DFT results

Calculations on B2 PdAl (Pm-3m) (-0.8% biaxial strain in the (001) plane) with MS-PBEl yield a density of states within about 0.2 eV of the Fermi level of 0.311 states/eV per atom and a mean Fermi velocity of 10.60 10⁵ m/s.